* non-crystalline InGaZnO4, reaction In-O + NH3 → In-NH2 + H-O of one molecule with one In-O bond, reacting In–O bond of 2.09 Å, one selected for a low-lying TS, attacked In 5-fold coordinated by O, leaving O with 1 Zn and 2 In neighbours at 93° and 132° to the bond, product state: r2SCAN+rVV10 (remark: a learned potential made the glass; other bonds change too) separation between the In under attack and the departing O 5.08 angstrom, distance between the attacked In and the N of the molecule 2.13 angstrom, internuclear distance r from the transferred H to the N of the attacking molecule 2.32 angstrom, leaving O–transferred H separation 0.97 angstrom